Au on Zn's site in wurtzite ZnO (space group P63mc) (charge -1) was studied in r²SCAN (remark: such values missed their lab check, which had only other elements), where its Zn 2p XPS binding energy shift from the pristine host (initial-state approximation, one atom 2.7 Å away from the defect center) equals -0.26 eV, its initial-state Zn 2p core-level shift (CLS) in binding energy vs. pristine bulk, mean over 3 atoms 2.8 Å from the defect centre equals -0.26 eV, its initial-state Zn 2p core-level shift (CLS) in binding energy vs. pristine bulk, mean over 3 atoms 3.4 Å from the defect centre equals -0.53 eV, its initial-state Zn 2p core-level shift (CLS) in binding energy vs. pristine bulk, mean over 2 atoms 3.5 Å from the defect centre equals -0.39 eV, its initial-state Zn 2p core-level shift (CLS) in binding energy vs. pristine bulk, mean over 2 atoms 3.8 Å from the defect centre equals -0.56 eV and its Zn 2p XPS binding energy shift from the pristine host (initial-state approximation, one atom 3.9 Å away from the defect center) equals -0.59 eV.